{"formula": "diffusion of the pair of substitutional Cu and a vacancy on Ru sites along the Σ7 (321)[-111] symmetric tilt grain boundary in CsCl-type RuAl", "xc": "DFT-r2SCAN", "remark": "not checked against measurements", "segregation energy relative to the same defect in bulk RuAl (negative = favourable) [eV]": -1.42}